Calculated properties

r²SCAN on r²SCAN+rVV10 geometries run on freestanding HfO₂ membrane with (001) faces and 6 cation layers, derived from the tetragonal P42/nmc polymorph, reference cell for hkl: 3.6 × 3.6 × 5.2 Å, adsorbate loading per face: 1 H₂O per 25 Å² (remark: not checked against measurements; the film left that phase as it relaxed, and what it became depends on the search) finished: surface excess energy per unit area relative to the parent crystal and gaseous H₂O at 0 K, averaged over both sides = 0.108 J m⁻², relative energy ΔE taking the bulk m-phase (P21/c) and isolated H₂O at 0 K as zero = 175.9 meV per cation
PBEsol on r²SCAN+rVV10 geometries run on vacuum-separated ZrO₂ (111) slab containing 5 cation planes and constructed from the non-centrosymmetric orthorhombic structure (space group Pca2_1), polarization along c, HCl adsorbed on both sides, 3 per side per 46 Å² surface cell (remark: not checked against measurements; includes the effect of the field from its faces' net charge; it may have no barrier to the lower form; only metastable) finished: surface excess energy per unit area relative to the parent crystal and gaseous HCl at 0 K, averaged over both sides = -0.076 J m⁻², relative energy ΔE taking the bulk m-phase (P21/c) and isolated HCl at 0 K as zero = 30.5 meV per cation, energy of adsorption on the initially bare film, per HCl (negative when energetically favoured) = -1.302 eV